DFT results

Task: estimate the r²SCAN+rVV10 with HSE06 band edges result for P6/mmm HfB2(11-20) on P21/c Pb2O3(10-2) (remark: this method failed a lab check: a barrier's change between two metals on one substrate).
Answer: electron barrier height 0.21 eV and hole barrier height 1.78 eV

Task: estimate the r²SCAN with hybrid band edges result for amorphous La0.7Si0.3O1.41N0.16 on GaN (remark: a learned potential made the glass; this method failed a lab check: barrier for electrons).
Answer: CBO (La0.7Si0.3O1.41N0.16 minus GaN) 1.976 eV

Task: estimate the r²SCAN with HSE06 band edges result for TaMoN on BAs(001) (remark: this method failed its lab check).
Answer: electron barrier height 1.32 eV and hole barrier height 0.44 eV

Task: estimate the r²SCAN+rVV10 with HSE06 band edges result for P21/m TaSe3(10-1) on R3m GeTe(11-20) (remark: this method failed a lab check: a barrier's change between two metals on one substrate).
Answer: electron barrier height 0.79 eV